fluorite-type PtSn₂ [Fm3̄m, #225], Sc incorporated on the Sn sublattice (Sc_{Sn}), sublattice concentration 1/16 / HSE06 (remark: doubtful) / substitution energy -2.08 eV
MnRhNiGa [F-43m], (110) surface, 8.3 Å film / r2SCAN / surface energy 1.83 J/m2
Sr₃HfFe₂O₉ [P3̄m1, #164], Mn incorporated on the Fe sublattice (Mn_{Fe}), sublattice concentration 1/6 / HSEsol (remark: doubtful: the cells may differ in a second way, such as a distortion that only some of them made, so their differences needn't come from the stated change) / calculated gap between filled and empty levels 0.757 eV / largest spin moment on one atom 3.869 μB
YGa4Al [Pmma], Cd substituting for Al, 1 in 4 / PBEsol / density of states within about 0.4 eV of the Fermi level 0.365 states/eV per atom